{"formula": "bixbyite indium sesquioxide", "sg": "Ia-3", "case": "Be_In, charge 0, spin 1/2, on the In site with 6 O at a mean 2.19 Å, about C1 symmetry, nucleus: In with 6 O at 2.18 to 2.20 Å, 3.7 Å from the atom with the most spin", "xc": "hybrid DFT (HSE06)", "remark": "a lower, rearranged state exists", "e²Qq/h of ¹¹⁵In [MHz]": 151, "electric field gradient asymmetry parameter": 0.16, "local spin population from Voronoi analysis [electrons]": -0.001, "net s-electron spin within the atom's projector augmented-wave sphere [electrons]": -0.001, "atomic p spin population ρp (PAW sphere) [electrons]": -0.001}